{"compound": "a single Ru adatom on one layer of pseudomorphic Ni on Cu(100)", "method": "transition-state theory on r2SCAN+rVV10 with PBEsol's prefactor", "remark": "not checked against measurements; the adatom is metastable, as it's lower once it enters or rearranges the surface; the added element's arrangement is assumed", "single-path hopping rate in the most favourable direction at 25 °C [s⁻¹]": 6.6e-05, "single-path hopping rate in the most favourable direction at 100 °C [s⁻¹]": 0.15, "single-path hopping rate in the most favourable direction at 250 °C [s⁻¹]": 1100, "single-path hopping rate in the most favourable direction at 400 °C [s⁻¹]": 140000}